compound	symmetry	system	theory	remark	result
O2 Pt1 Zn1	P41212, no. 92	-	DFT (r2SCAN)	-	E_f -1.03 eV atom⁻¹
Mo2O2BrCl5	Pc	-	r2SCAN+U+rVV10	the magnetic order is undecided	magnetic moment 0.20 μB per atom
Ba1 Na1 O6 Re1 Ta1	F-43m, no. 216	(311) surface plane	DFT (r2SCAN)	-	specific surface energy 1.46 J/m^2
Rb1 S3 Tl1	P21, no. 4	-	r2SCAN+rVV10	-	crystal density 4.28 g/cm³; ΔE vs. competing phases 63 meV/atom; E_coh 3.07 eV atom⁻¹
BeS (beryllium monosulfide)	P63mc, no. 186	(21-30) surface plane	DFT (r2SCAN)	-	specific surface energy 0.73 J/m^2
O5 Ti1 Zn4	Cmc21, no. 36	-	r2SCAN+U	-	mean atomic volume 11.5 Å³/atom
La1 Nb1 Se4	P2/c, no. 13	-	r2SCAN+rVV10	-	crystal density 6.38 g/cm³; ΔE vs. competing phases 129 meV/atom; E_coh 5.03 eV atom⁻¹; DOS(EF) 0.37 per eV per atom
Ba1 Fe4 O7	P-31c, no. 163	-	r2SCAN+U	-	bulk modulus B0 133 GPa
TiIn2Sn	P-62m	no spin	DFT (r2SCAN)	-	crystal density 7.35 g/cm³; E_coh 3.35 eV atom⁻¹; DOS(EF) 0.522 per eV per atom
Ge1 In2 Se5	Cmce, no. 64	-	r2SCAN+rVV10	-	crystal density 5.14 g/cm³; ΔE vs. competing phases 7 meV/atom; E_coh 3.39 eV atom⁻¹
F2 N1 Ru1	Pmma, no. 51	-	r2SCAN+rVV10	-	E_f -1.11 eV atom⁻¹
As2 Fe2 N6 Nb2 S1 Sr3 Y2	I4/mmm, no. 139	-	DFT (r2SCAN)	-	crystal density 5.43 g/cm³; E_coh 5.46 eV atom⁻¹